First-principles data

According to r2SCAN+rVV10, a CuInP$_2$S$_6$-type CuSbP$_2$Se$_6$ monolayer (relaxed from a polar start, dipole pointing up) (remark: not checked against measurements; another form is lower than the polar one) has a shortest Sb-Se distance (Sb with 6 neighbors) of 2.83 Å, a longest Sb-Se distance (Sb with 6 neighbors) of 2.96 Å and a Cu-Se distance (Cu with 3 neighbors) of 2.35 Å.